Computed values

According to r²SCAN+rVV10, polar orthorhombic ZrO$_{2}$ whose cation sites are 12.5% Gd and 6.25% Ge, with 3.12% of the O sites vacant to compensate (stress-free, one Zr$_{26}$Gd$_{4}$Ge$_{2}$O$_{62}$ SQS, monodomain, 1 = long axis, 3 = polarization direction with fluorite as the nonpolar reference) (remark: the polar phase is strongly distorted; functionals disagree widely) has a clamped-ion term e33^(0) of 0.47 C/m2 and an internal-relaxation part of the piezoelectric stress coefficient e33 of -1.12 C/m2. At the r²SCAN+rVV10 level, wurtzite AlN alloyed with Zn and Zr at 16.7% and 16.7% of the cation sites, respectively (0 GPa, Al$_{32}$Zn$_{8}$Zr$_{8}$N$_{48}$ quasirandom supercell, single configuration, one polar domain) shows a clamped-ion term e33^(0) of -0.62 C/m2, an internal-relaxation part of the piezoelectric stress coefficient e33 of 2.71 C/m2 and a clamped-ion elastic modulus C33 of 408 GPa. According to r²SCAN+rVV10, wurtzite GaN alloyed with Zn and Hf at 8.33% and 8.33% of the cation sites, respectively (film orientation (0001), -2% biaxial strain, single quasi-random Ga$_{40}$Zn$_{4}$Hf$_{4}$N$_{48}$ supercell, mono-domain) has a clamped-ion term e33^(0) of -0.99 C/m2, an internal-relaxation part of the piezoelectric stress coefficient e33 of 1.79 C/m2 and a clamped-ion elastic modulus C33 of 464 GPa. According to r²SCAN+rVV10, hexagonal wurtzite AlN (single-domain (0001) epitaxial film, +2% in-plane biaxial strain) has a clamped-ion term e33^(0) of -0.33 C/m2, an internal-relaxation part of the piezoelectric stress coefficient e33 of 2.22 C/m2 and a clamped-ion elastic modulus C33 of 433 GPa. At the r²SCAN+rVV10 level, polar orthorhombic (Pca21) Hf$_{0.5}$Zr$_{0.5}$O$_{2}$ with Sr on 6.25% of the cation sites and compensating vacancies on 3.12% of the O sites (stress-free, one Hf$_{15}$Zr$_{15}$Sr$_{2}$O$_{62}$ SQS, monodomain, 1 = long axis, 3 = polarization direction with fluorite as the nonpolar reference) shows a clamped-ion term e33^(0) of 0.54 C/m2, an internal-relaxation part of the piezoelectric stress coefficient e33 of -2.01 C/m2 and a clamped-ion elastic modulus C33 of 413 GPa. At the r²SCAN+rVV10 level, polar orthorhombic (Pca21) ZrO$_{2}$ with Ba on 6.25% of the cation sites and compensating vacancies on 3.12% of the O sites (ε$_{biax}$ = 0%, (001) film, one Zr$_{30}$Ba$_{2}$O$_{62}$ SQS, monodomain, axes: 1 long, 3 along P (P = 0 in fluorite)) shows a clamped-ion term e33^(0) of 0.56 C/m2, an internal-relaxation part of the piezoelectric stress coefficient e33 of -2.27 C/m2 and a clamped-ion elastic modulus C33 of 391 GPa. According to r²SCAN+rVV10, polar orthorhombic HfO$_{2}$ whose cation sites are 3.12% Y and 3.12% Sc, with 1.56% of the O sites vacant to compensate (stress-free, one Hf$_{30}$YScO$_{63}$ SQS, monodomain, 1 = long axis, 3 = polarization direction with fluorite as the nonpolar reference) has a clamped-ion term e33^(0) of 0.58 C/m2, an internal-relaxation part of the piezoelectric stress coefficient e33 of -1.86 C/m2 and a clamped-ion elastic modulus C33 of 446 GPa. According to r²SCAN+rVV10, polar orthorhombic (Pca21) Hf0.5Zr0.5O2 with Cr on 6.25% of the cation sites and compensating vacancies on 1.56% of the O sites (stress-free, one quasi-random Hf15Zr15Cr2O63 cell, single domain, axis 1 the long one and 3 along the polarization as counted from fluorite) has a clamped-ion term e33^(0) of 0.62 C/m2, an internal-relaxation part of the piezoelectric stress coefficient e33 of -2.22 C/m2 and a clamped-ion elastic modulus C33 of 434 GPa. At the r²SCAN+rVV10 level, polar orthorhombic (Pca21) ZrO$_{2}$ with Sr on 6.25% of the cation sites and compensating vacancies on 3.12% of the O sites (ε$_{biax}$ = -2%, (001) film, one Zr$_{30}$Sr$_{2}$O$_{62}$ SQS, monodomain, axes: 1 long, 3 along P (P = 0 in fluorite)) (remark: functionals disagree widely) shows a clamped-ion term e33^(0) of 0.58 C/m2 and an internal-relaxation part of the piezoelectric stress coefficient e33 of -1.72 C/m2. According to r²SCAN+rVV10, polar orthorhombic (Pca21) HfO2 with Zn on 9.38% of the cation sites and compensating vacancies on 4.69% of the O sites (stress-free, one quasi-random Hf29Zn3O61 cell, single domain, axis 1 the long one and 3 along the polarization as counted from fluorite) has a clamped-ion term e33^(0) of 0.50 C/m2, an internal-relaxation part of the piezoelectric stress coefficient e33 of -1.49 C/m2 and a clamped-ion elastic modulus C33 of 437 GPa. At the r²SCAN+rVV10 level, polar orthorhombic ZrO$_{2}$ whose cation sites are 6.25% Al and 6.25% Gd, with 3.12% of the O sites vacant to compensate (stress-free, one Zr$_{28}$Al$_{2}$Gd$_{2}$O$_{62}$ SQS, monodomain, 1 = long axis, 3 = polarization direction with fluorite as the nonpolar reference) (remark: a more distorted form of the stress-free polar phase is lower) shows a clamped-ion term e33^(0) of 0.57 C/m2, an internal-relaxation part of the piezoelectric stress coefficient e33 of -2.61 C/m2 and a clamped-ion elastic modulus C33 of 409 GPa. According to r²SCAN+rVV10, polar orthorhombic (Pca21) HfO2 with Al on 3.12% of the cation sites and Ta on 3.12% of the cation sites (stress-free, one quasi-random Hf30AlTaO64 cell, single domain, axis 1 the long one and 3 along the polarization as counted from fluorite) has a clamped-ion term e33^(0) of 0.61 C/m2, an internal-relaxation part of the piezoelectric stress coefficient e33 of -2.09 C/m2 and a clamped-ion elastic modulus C33 of 460 GPa.